Simulation summary

crystal; symmetry; system; theory; remark; principal ¹⁷⁷Hf hyperfine value (smallest in size) [MHz]; principal ¹⁷⁷Hf hyperfine value (middle in size) [MHz]; principal ¹⁷⁷Hf hyperfine value (largest in size) [MHz]
hafnium oxide (HfO2); Pca21; F_O-V_O associate, charge 0, spin 1/2, on the O site with 3 Hf at a mean 2.10 Å and the O site with 4 Hf at a mean 2.18 Å, about C1 symmetry, nucleus: Hf with 6 O at 2.09 to 2.23 Å, 3.33 Å from the atom with the most spin; HSE06; "hardly checked against measurements for such a metal; the electron may be partly the host's own; the orbital term is left out, and may be large; the isotropic part lacks core polarization"; -10.4; -21.2; -28.1